DFT results

compound & theory & remark & reaction energy for separately adsorbed reactants and products [eV] \\
\hline
elementary step RuO(CH$_2$CHCH$_2$)* + * → Ru(CH$_2$CHCH$_2$)* + O* on Ru(0001) & r²SCAN+rVV10//rev-vdW-DF2 & this method puts whole depositions too far uphill & -0.29 \\